Computed values

unsupported 8-cation-layer HfO₂ (100) slab cleaved from the tetragonal P42/nmc phase, Miller indices referred to a 3.6 × 3.6 × 5.2 Å cell, 1 H₂O adsorbed per 37 Å² surface cell on each side by r²SCAN+rVV10 (remark: not checked against measurements; it may have no barrier to the lower form; sensitive to the arrangement of H; only metastable) => mean bond length in cation layer 7 (counted from the face with the higher vacuum level) 2.155 Å, mean bond length in cation layer 8 (counted from the face with the higher vacuum level) 2.082 Å
a free-standing (011) film of 8 cation layers cut from polar orthorhombic (Pca21) Hf0.5Zr0.5O2, polar axis c, Hf and Zr in alternate planes, at -3% biaxial strain, bare, faces named by its polarization as cut by r²SCAN+rVV10 (remark: not checked against measurements; the film left that phase as it relaxed, and what it became depends on the search) => mean bond length in cation layer 7 (counted from the polarization's positive face) 2.125 Å, mean bond length in cation layer 8 (counted from the polarization's positive face) 2.097 Å
free-standing (101) slab of polar orthorhombic (Pca21) ZrO₂ with 8 cation layers, polar axis [001], clean surfaces, cell relaxed in plane, unrelaxed areas, surfaces named by the polarization before relaxation by r²SCAN+rVV10 (remark: not checked against measurements; the film left that phase as it relaxed, and what it became depends on the search) => mean bond length in cation layer 7 (counted from the polarization's positive face) 2.127 Å, mean bond length in cation layer 8 (counted from the polarization's positive face) 2.130 Å